Within r²SCAN+rVV10, MgGeO2(OH)2 (P2_1/c, No. 14) is found to have a crystallographic density Dx of 4.41 g/cm³, a decomposition energy ΔEd (compound minus competing phases) of 13 meV atom⁻¹ and a cohesive energy of 4.64 eV per atom.